DFT results

## e + NbO2 → O + NbO+ + 2e (dissociative ionization, gas phase)
PBE0-D3(BJ)//ωB97X-D3(BJ) results
remark: not checked against measurements
thermodynamic energy threshold E_thr at 0 K: 13.53 eV

## O vacancy in amorphous In–Ga–Zn–O with a cation ratio In:Ga:Zn of 1:1:2
HISS + transition-state theory with r²SCAN prefactors results
remark: a learned potential made the glass; not checked against measurements
standard deviation over samples of the activation energy of the defect's diffusivity at charge +2, 100 to 400 °C: 0.27 eV

## SiCl3CH3* → SiCl2CH3* + Cl* on C49 TiSi2(021) (Si-terminated, a < c < b setting)
RPBE//rev-vdW-DF2 results
remark: not checked against measurements
reaction energy with each species adsorbed separately: -0.47 eV

## α-quartz SiO2(0001) with 9.7 geminal silanols per nm², ordered monolayer of the aminosilane C14H16F17NSi (O-H* + R-SiMe2(NMe2) → O-SiMe2R* + HNMe2, R = 1H,1H,2H,2H-perfluorodecyl), 2.44 molecules per nm², 2 per cell
BEEF-vdW on rev-vdW-DF2 geometries results
remark: this kind of calculation missed its lab check; such changes were mostly too negative
work function shift ΔΦ on coating (vacuum-level step, excluding band bending): -0.14 eV

## surface reaction N2H4(ads) → 2 NH2(ads) on Ru(0001) with 1.3 preadsorbed Cp ligands per nm², in-plane cell area 1.59 nm²
harmonic transition-state theory on rev-vdW-DF2 results
remark: this method missed its lab check on clean surfaces' barriers
decadic logarithm of the forward rate coefficient in s⁻¹ at 200 °C: 10.3
decadic logarithm of the forward rate coefficient in s⁻¹ at 300 °C: 10.7
decadic logarithm of the forward rate coefficient in s⁻¹ at 400 °C: 11.1
lg(k_rev/s⁻¹) at 300 °C, site-normalised, unit coverages: -6.1

## interstitial O in a stack of orthorhombic Hf0.5Zr0.5O2 between W(001) electrodes, 1.6 Å from the electrode's outer plane at interface 2, 7.5×10¹³ per cm²
HSE06 results
remark: one site in one model; only its sign was checked against measurements
ΔΦe, positive for increasing effective work function: 0.01 eV

## amorphous oxide with a metal composition of In:Ga:Zn = 3:1:2, O atom (bonded to 3 In and 1 Zn; 3.47 Å from the defect) at interstitial H (charge -1; as a hydroxyl; nearest metals Zn at 2.5 Å, Ga at 2.6 Å, Zn at 2.6 Å, Zn at 2.6 Å and In at 2.7 Å)
HSE06 on r²SCAN geometries results
remark: such values missed their lab check; a learned potential made the glass; it may ionize in a larger cell; metals trap two of the electrons, and in HSE06 such forms are almost never as stable as charge +1; includes a lasting rearrangement of the glass
¹⁷O quadrupolar coupling constant C_Q: -3.24 MHz

## H_i in a-In-Ga-O (In:Ga = 2:1), site average
r2SCAN results
remark: a learned potential made the glass; not checked against measurements; some of its traps are shallow in r2SCAN, and may ionise in a larger cell
hydride-to-hydroxyl conversion energy at charge -1 with two electrons trapped beside the OH: -0.16 eV

## rhodium silicide (RhSi) (Pnma), H_i diffusion, highest saddle point on the [010] migration path, H adjacent to 1 Rh and 2 Si
r2SCAN results
closest H-Rh contact: 1.63 Å
closest H-Si contact: 1.95 Å
shortest distance from H to any Rh site of the undistorted host lattice: 1.63 Å
jump length λ of the hydrogen atom: 1.45 Å

## Si-O hydrolysis aided by H2PO4⁻ (aqueous, SiO2 modeled as the cluster Si(OH)3-OSiH3), 3 added explicit waters, c(etchant) = 1 mol/L, associative path instead of the lowest path located
ωB97M-V/SMD//B3LYP-D4 results
remark: this method missed its lab check
overall free-energy barrier ΔG‡ (25 °C, largest climb from the reactants or any earlier minimum): 66.5 kJ mol⁻¹

## H_i close to the Si(001)–Si4O5N2 boundary, 0.9 Å into the Si from interface 1, bonded to 1 N at charge +1, bonded to 1 Si at charge -1, Fermi level at the VBM of Si, against H2 molecules
HSE06 results
remark: one site in one model; its depth differs with its charge; not checked against measurements
defect formation energy E_f for q = +1: -0.25 eV

## amorphous In-Ga oxide (In:Ga = 3:1), O atom (bonded to 2 In and 1 Ga; 3.56 Å from the defect) at an O vacancy holding one H (charge +1; as H on metal; the missing O was bonded to 4 In; nearest metals In at 2.1 Å, In at 2.2 Å, In at 2.3 Å, In at 3.0 Å and Ga at 3.3 Å)
HSE06 on r²SCAN geometries results
remark: such values missed their lab check; a learned potential made the glass
¹⁷O quadrupolar coupling constant C_Q: 4.92 MHz

## bare Mo(110) surface, one impact of a neutral 25 eV F atom, incident perpendicular to a 0 K slab, targeted 0.1 Å from the uppermost Mo atom, undeflected path passing 0.10 Å from a top Mo atom and 1.47 Å from one 2.1 Å below the top, depths positive below and negative above the uppermost host atom
r²SCAN molecular dynamics results
remark: one trajectory, not a mean
potential energy change at 0.5 fs: -2.26 eV
potential energy change at 4.3 fs: -3.69 eV
potential energy change at 7.9 fs: -4.35 eV
potential energy change at 12.8 fs: 20.87 eV
potential energy change at 19.7 fs: -3.68 eV
potential energy change at 24.8 fs: -0.79 eV

## defective monoclinic Hf0.75Zr0.25O2 (P21/c) containing non-charge-compensated O vacancies, 6.25% of O sites, relaxed lattice parameters and positions (zero stress), one Hf24Zr8O60 SQS, no configurational averaging
r2SCAN results
remark: not checked against measurements
mean static dielectric constant at fixed strain: 18.8
orientationally averaged ε∞: 5.47
smallest principal component of the clamped static dielectric tensor: 15.6
intermediate principal clamped static permittivity ε^S: 19.3
highest principal component of the static clamped-strain permittivity: 21.6

## freestanding HfO2 membrane with (001) faces and 6 cation layers, derived from the polar oIII polymorph (Pca2_1), bulk polarization along c, 1×2 supercell (52 Å²) containing 1 Be in place of Hf in the central layers and 1 O vacancy, with 2 OH⁻ bound to the positive termination and as many H⁺ to the negative
PBEsol on r²SCAN+rVV10 geometries results
remark: not checked against measurements; the doped film is only metastable
solution energy (taking up wurtzite BeO and giving off monoclinic HfO2): 1.973 eV per Be

## the gas-phase reaction SnBr4 + NH3 → SnBr3(NH2) + HBr
transition-state theory on CCSD(T)//PBE0-D3(BJ) results
remark: not checked against measurements; the saddle lies below the separated products; the barrier from the reactants' complex may be much higher
log10 of the pseudo-first-order rate coefficient (s⁻¹) at 200 °C under 100 Pa of the co-reactant: -4.7
log10 of the pseudo-first-order rate coefficient (s⁻¹) at 300 °C under 100 Pa of the co-reactant: -3.3
log10 of the pseudo-first-order rate coefficient (s⁻¹) at 400 °C under 100 Pa of the co-reactant: -2.3

## monoclinic HfO2 (P2_1/c), F–vacancy defect pair (F_O–V_O), 4-fold Hf-coordinated O site (mean distance 2.20 Å) and 3-fold Hf-coordinated O site (mean distance 2.08 Å), total magnetic moment 1 μB for q = +2 and 0 μB for q = +1, metastable configuration for q = +2
DD-r²SCAN results
remark: the pair isn't bound at some charges; the host also self-traps holes; such values missed their lab check
emission linewidth at 0 K for hole capture by the +1 charge state: 0.49 eV

## pristine Rh(111), Cl atom (bonded to Si) of intact adsorbed SiCl2, surface coverage 1.01 nm⁻²
RPBE ΔSCF on r²SCAN+rVV10 geometries results
remark: not checked against measurements; at best metastable, as a reacted form is lower
Cl 2p3/2 core-electron binding energy shift (ΔCEBE) relative to Cl bound to Si in an isolated SiCl2 molecule once the adsorbate-free substrate's work function is added: -2.24 eV

## bare CoSi2(111), ending in a Si-Co-Si trilayer, surface Si atom (bonded to 3 Co and Si, and to O of the adsorbate; level with the adsorbate-free surface's top heavy atom) beside reacted H2O2 (split into OH (on Si) and OH (on Co and Si)), coverage 0.91 per nm²
RPBE ΔSCF on r²SCAN+rVV10 geometries results
remark: its lab check passed, but had no case like this; other products may be lower
binding energy Eb of the silicon 2p3/2 level with respect to the Fermi energy after calibration to one experimental line: 99.67 eV
ΔBE(Si 2p3/2) vs. the substrate peak: 0.17 eV

## sinoite (Si2ON2), S substituting for N (S_N)
G0W0@r²SCAN + r²SCAN relaxation energies results
remark: an unsure finite-size correction; a charge may not be stable; the host's gap may be too narrow; the carriers probably lie mostly on the host's atoms; not converged with the cell's size; not checked against measurements
charge-state transition level (2-/3-) referenced to the VBM: 6.24 eV

## ferroelectric o-phase (Pca21) Hf0.5Zr0.5O2 (111) layer between two grounded Ru (0001) contacts, cation-ordered monodomain film of 6 cation layers, hcp Ru strained to the film lattice, sharp interfaces, P relative to cubic fluorite, top interface with 1/2 excess H per terminal cation, P toward the top electrode
PBEsol on r²SCAN+rVV10 geometries results
remark: not checked against measurements
E⊥ in the film (normal to the film plane, negative if opposing P): 0.5 MV/cm

## gaseous Cr(CO)5, name: pentacarbonylchromium
PBE0-D3(BJ)//ωB97X-D3(BJ) results
vertical ionization energy: 8.23 eV

## anatase cell of 12 TiO2 units in which boron replaces 2 of the titanium atoms and 1 oxygen atom is missing, lowest-energy configuration found, relaxed to zero stress, space group P1, parent anatase axes with a ≤ b, single domain at 0 K and constant strain
PBEsol results
remark: the same calculation in r2SCAN+rVV10 missed its lab check; the cell is polar, so this may be a frozen ferroelectric's response
effective k value along b over ±1 MV/cm: 36.8
polarization change ΔP along b under a field of 1 MV/cm applied in the stiffer sense: 3.17 μC/cm²
ESD at 1 MV/cm along b (stiffer bias polarity): 1.57 J/cm³
b-axis polarization induced by a 1 MV/cm field of the softer polarity: 3.17 μC/cm²
charged energy density for a b-axis field of 1 MV/cm with the dielectrically softer polarity: 1.58 J/cm³

## pristine (100) surface of TiN, reaction [C6H5S]* + Ru(tmm)(CO)3 → [C6H5S]Ru(tmm)(CO)2* + CO (Ru(tmm)(CO)3 = tricarbonyl(trimethylenemethane)ruthenium) at a full inhibitor layer of benzenethiol (bound by PhSH → C6H5S* + ½ H2; 2.8 per nm²), A = 1.78 nm² per cell
optB88-vdW//r²SCAN+rVV10 results
remark: not checked against measurements; a higher saddle may lie on the way; a spectator ligand has slipped on or left its metal; an unconfirmed saddle; its electronic state is in doubt
transition-state energy relative to the adsorbed state: 1.45 eV

## cleavage of the Ge-H bond in Ge(GeH3)2F-H (Ge cluster model) by aqueous HF2⁻, 3 extra explicit H2O, [etchant] = 1 M, associative pathway
ωB97M-V/C-PCM//B3LYP-D4 results
remark: this method missed its lab check; the change with temperature is unreliable; ωB97M-V's barriers for Ge and SiGe are far above those from measured etch rates
base-10 logarithm of the per-bond Eyring rate in s⁻¹ at 80 °C and an etchant concentration of 1 mol L⁻¹: -6.8

## amorphous Si3N4, surface groups: 4.3 NH2/nm² + 4.3 NH/nm², reaction PhCOOH → C7H5O2* + H* (by O-H scission, opening one of the surface's Si-N bonds; PhCOOH = benzoic acid), 1.16 nm² slab cell, gas phase at 10 Pa
transition-state theory on rev-vdW-DF2//r²SCAN+rVV10 results
remark: this method missed its lab check on sticking probabilities; its edge-sharing tetrahedra may be unusually reactive; one patch of a glass that a learned potential made; the saddle covers only part of the step; the slab has a lower form; with estimated vibrations
activation energy for reaction out of the adsorbed state from the Arrhenius equation at 250 °C: 0.53 eV
common logarithm of the forward reaction rate coefficient (per second, from the adsorbed state) at 250 °C: 7.7
log10 of the back-reaction rate constant in s⁻¹ at 250 °C: 6.8
log10(forward TOF / s⁻¹) at 250 °C, without the back reaction: 3.7

## gaseous GaMe(OEt)⁺, singlet, cation of: ethoxo(methyl)gallium
ωB97X-D3(BJ) results
centre-to-ligand Ga–C distance: 1.903 Å
Ga–O interatomic distance: 1.705 Å
∠C–Ga–O: 173 degrees

## Cl substituting for Al at the metastable form of the coincidence interface of RuAl(110) with O-terminated α-quartz SiO2(0001), solute coverage 1 atom per 1.26 nm², 10:6 coincidence cell, 0° rotation, SiO2 strained 1.1% and -1%
RPBE results
remark: the same calculation in r2SCAN missed its lab check; an idealized interface, with no sites tried inside the SiO2; the partner has distorted; the clean interface may be only metastable; the host has moments that may be an artifact; the interface was relaxed in a higher electronic state; the conductor would break within itself first; the fracture surfaces are metastable; the bare oxygen-rich face may have a lower form
Rice-Wang change in cleavage work per impurity atom (negative when embrittling), impurity left on the RuAl side of the cleaved interface: -1.54 eV

## HfCl4/(2×1)-O/W(110) with half a monolayer of threefold-site O, non-dissociative adsorption, θ = 0.88 nm⁻²
rev-vdW-DF2 results
remark: not checked against measurements; partly dissociated, with a bond stretched by over 18%; at best metastable, as a reacted form is lower in r2SCAN+rVV10
electronic adsorption energy ΔE_ads, exothermic negative: -1.79 eV

## HfCp(NMe2)3 adsorbed on hydroxylated monoclinic ZrO2(-111), with 4.5 bridging OH per nm², non-dissociative adsorption, θ = 0.75 nm⁻²
rev-vdW-DF2//r²SCAN+rVV10 results
remark: not checked against measurements; at best metastable, as a reacted form is lower in r2SCAN+rVV10
electronic adsorption energy ΔE_ads, exothermic negative: -0.92 eV

## aqueous cleavage of the Ga-O bond of Ga(OH)2(H2O)-OZn(OH)(H2O)2 (a cluster model of an oxide of In, Ga, Zn or Sn, such as IGZO or ITO) by HF2⁻, microsolvated by 3 extra waters, 1 mol/L etchant, metal binds the entering ligand first
ωB97M-V/SMD//B3LYP-D4 results
remark: this method missed its lab check; the change with temperature is unreliable; the metal has fewer neighbors than in many solids, so may react far more easily than its film; the metal may hold too few waters; ωB97M-V's barriers on metals are below measured ones; forms with a further bridge, which can be much lower, were left out
Gibbs energy of activation at 80 °C taken as the largest increase from the reactants or any preceding minimum on or off the reaction path: 28.0 kJ mol⁻¹
base-10 logarithm of the per-bond Eyring rate in s⁻¹ at 80 °C and an etchant concentration of 1 mol L⁻¹: 8.7

## clean α-Al2O3(0001), etch step *AlCl + HCl(g) → *AlCl-Cl + H (on 1 O) (HCl splitting its H-Cl bond; once the site has reacted with 1 HCl), surface area of 1.37 nm² per cell
transition-state theory on HSE06-D3(BJ)//r²SCAN+rVV10 results
remark: not checked against measurements; a barrierless path may exist
log10(rate/s⁻¹) per free site, from the gas at 1 Torr and 250 °C: 3.2
log10(rate/s⁻¹) per free site, from the gas at 1 Torr and 600 °C: 2.8
log10 of the rate coefficient in s⁻¹ for crossing the activation barrier from the adsorbed state, 25 °C: -1.0
log10 of the rate coefficient in s⁻¹ for crossing the activation barrier from the adsorbed state, 250 °C: 4.7
log10 of the rate coefficient in s⁻¹ for crossing the activation barrier from the adsorbed state, 600 °C: 7.7